Task: estimate the r²SCAN+rVV10 result for wurtzite GaN with Mg on an Ga site and O on an N site, paired, at the 180° domain wall on (21-30) (an IDB* with a kink every 2½ cells, whose step moves those kinks, charge 0, defect at (0.333, 0.667, 0) and (-0.333, 0.333, 0) of the non-polar parent's cell, one defect per 87 Å² of wall) (remark: not checked against measurements).
Answer: overall barrier to wall passage through the defect, lower-barrier direction 1.415 eV, overall migration barrier of the domain wall past the defect in the harder direction 1.447 eV and barrier to domain-wall motion in the defect-free reference, same wall area 1.138 eV

Task: estimate the LDA on r²SCAN+rVV10 geometries result for paired Sc_Al substituents at the 180° DW on (21-30) in wz-AlN (an IDB* with a kink every 2½ cells, whose step moves those kinks, charge 0, defect at (0.333, 0.667, 0) and (-0.667, -0.333, 0) of the non-polar parent's cell, one defect per 82 Å² of wall) (remark: not checked against measurements).
Answer: overall barrier to wall passage through the defect, lower-barrier direction 1.057 eV, overall migration barrier of the domain wall past the defect in the harder direction 1.065 eV and barrier to domain-wall motion in the defect-free reference, same wall area 0.976 eV

Q: What does LDA on r²SCAN+rVV10 geometries give for Y substituting for Zr paired with an O vacancy at the 180° domain wall on (010) in polar orthorhombic (Pca2₁) ZrO2 (with the tetragonal pattern kept and the polar layers in register, charge +1, defect at (0, 0, 0) and (0.25, -0.25, 0.25) of the non-polar parent's cell, 3-fold O site, one defect per 54 Å² of wall, wall moving with oxygen staying in its cation tetrahedron) (remark: not checked against measurements; the defect's form is only metastable; the wall slides freely from some places; uncorrected for its images' field, which can attract the wall)?
A: The overall barrier to wall passage through the defect, lower-barrier direction is 0.632 eV and the overall migration barrier of the domain wall past the defect in the harder direction is 0.723 eV.

Q: What does PBEsol on r²SCAN+rVV10 geometries give for an Mg_Al + V_N complex at the (10-10)-plane 180° domain wall in wurtzite AlN (the zigzag inversion boundary IDB*, charge +2, defect at (0.333, 0.667, 0) and (-0.333, 0.333, 0) of the non-polar parent's cell, one defect per 93 Å² of wall, wall moving held flat) (remark: not checked against measurements; uncorrected for its images' field, which can attract the wall)?
A: The overall barrier to wall passage through the defect, lower-barrier direction is 3.433 eV and the overall migration barrier of the domain wall past the defect in the harder direction is 3.684 eV.

Q: What does LDA on r²SCAN+rVV10 geometries give for a vacant O site at the 180° domain wall lying in the (100) plane of the polar o-phase (Pca2₁) of ZrO2 (with the tetragonal pattern kept and the polar layers in register, charge +2, defect at (0.25, 0.75, 0.25) of the non-polar parent's cell, 3-fold O site, one defect per 51 Å² of wall, wall moving with oxygen staying in its cation tetrahedron) (remark: not checked against measurements; the defect changes its form as the wall passes; a layer can be half reversed, so the wall's places are only nominal; the wall slides freely from some places; the fixed cell favours places midway through a step; depends on the cell's width; uncorrected for its images' field, which can attract the wall)?
A: The overall barrier to wall passage through the defect, lower-barrier direction is 0.752 eV and the overall migration barrier of the domain wall past the defect in the harder direction is 0.757 eV.

Q: What does LDA on r²SCAN+rVV10 geometries give for Y in place of Hf at the 180° domain wall on (010) in polar orthorhombic (Pca21) Hf0.5Zr0.5O2 (with the tetragonal pattern kept and the polar layers in register, cations ordered in planes that alternate along c, at +1% biaxial strain across the polar axis, charge -1, defect at (0, 0, 0) of the non-polar parent's cell, one defect per 53 Å² of wall, wall moving with oxygen staying in its cation tetrahedron) (remark: not checked against measurements; uncorrected for its images' field, which can attract the wall)?
A: The overall barrier to wall passage through the defect, lower-barrier direction is 0.302 eV and the overall migration barrier of the domain wall past the defect in the harder direction is 0.399 eV.

Task: estimate the LDA on r²SCAN+rVV10 geometries result for the Y_Hf–V_O defect pair at a 90° head-to-tail domain wall on the (011) plane of ferroelectric HfO2 (Pca21) (a twin that exchanges b and c, by the operation (a,c,b), charge +1, defect at (0.5, 0, 0.5) and (0.25, -0.25, 0.75) of the non-polar parent's cell, 3-fold O site, one defect per 74 Å² of wall, wall moving with oxygen staying in its cation tetrahedron) (remark: not checked against measurements; the periodic cell distorts the wall's potential step; the wall slides freely from some places; only estimated from the clean wall's barrier; uncorrected for its images' field, which can attract the wall).
Answer: overall barrier to wall passage through the defect, lower-barrier direction 1.034 eV and overall migration barrier of the domain wall past the defect in the harder direction 1.158 eV

Task: estimate the LDA on r²SCAN+rVV10 geometries result for Ce substituting for Hf at a (011)-oriented head-to-tail 90° domain wall in ferroelectric orthorhombic HfO2 (Pca21) (a twin that exchanges b and c, by the operation (a,c,b), charge 0, defect at (0, 0, 0) of the non-polar parent's cell, one defect per 74 Å² of wall, wall moving with oxygen staying in its cation tetrahedron) (remark: not checked against measurements; the wall slides freely from some places).
Answer: overall barrier to wall passage through the defect, lower-barrier direction 0.208 eV and overall migration barrier of the domain wall past the defect in the harder direction 0.281 eV

Q: What does PBEsol on r²SCAN+rVV10 geometries give for the Al_Hf–V_O defect pair at a 90° head-to-tail domain wall on the (011) plane of ferroelectric HfO2 (Pca21) (a twin that exchanges b and c, by the operation (a,c,b), charge +1, defect at (0, 0, 0) and (0.25, -0.25, -0.25) of the non-polar parent's cell, 3-fold O site, one defect per 74 Å² of wall, wall moving with oxygen staying in its cation tetrahedron) (remark: not checked against measurements; the periodic cell distorts the wall's potential step; the wall slides freely from some places; only estimated from the clean wall's barrier; uncorrected for its images' field, which can attract the wall)?
A: The overall barrier to wall passage through the defect, lower-barrier direction is 0.861 eV and the overall migration barrier of the domain wall past the defect in the harder direction is 0.861 eV.

Q: What does HSE06 on r²SCAN+rVV10 geometries give for La substituting for Hf at a (011)-oriented head-to-tail 90° domain wall in ferroelectric orthorhombic Hf0.5Zr0.5O2 (Pca21) (a twin that exchanges b and c, by the operation (a,c,b), cations ordered in planes that alternate along a, charge -1, defect at (0, 0, 0) of the non-polar parent's cell, one defect per 75 Å² of wall, wall moving with oxygen staying in its cation tetrahedron) (remark: not checked against measurements; the periodic cell distorts the wall's potential step; the wall slides freely from some places; uncorrected for its images' field, which can attract the wall)?
A: The overall barrier to wall passage through the defect, lower-barrier direction is 0.254 eV and the overall migration barrier of the domain wall past the defect in the harder direction is 0.421 eV.

Q: What does r²SCAN on r²SCAN+rVV10 geometries give for Si in place of Hf at the 180° domain wall on (100) in polar orthorhombic (Pca21) Hf0.5Zr0.5O2 (with the tetragonal pattern kept and the polar layers in register, cations ordered in planes that alternate along c, charge 0, defect at (0, 0, 0) of the non-polar parent's cell, one defect per 51 Å² of wall, wall moving with oxygen staying in its cation tetrahedron) (remark: not checked against measurements; the defect partly reverses its neighbours; the wall slides freely from some places; the fixed cell favours places midway through a step; depends on the cell's width)?
A: The overall barrier to wall passage through the defect, lower-barrier direction is 0.581 eV and the overall migration barrier of the domain wall past the defect in the harder direction is 0.594 eV.

Q: What does LDA on r²SCAN+rVV10 geometries give for an Sc_Ga + V_N complex at the (21-30)-plane 180° domain wall in wurtzite GaN (an IDB* with a kink every 2½ cells, whose step moves those kinks, charge +1, defect at (0.333, 0.667, 0) and (-0.333, 0.333, 0) of the non-polar parent's cell, one defect per 87 Å² of wall) (remark: not checked against measurements; uncorrected for its images' field, which can attract the wall)?
A: The overall barrier to wall passage through the defect, lower-barrier direction is 1.632 eV and the overall migration barrier of the domain wall past the defect in the harder direction is 1.632 eV.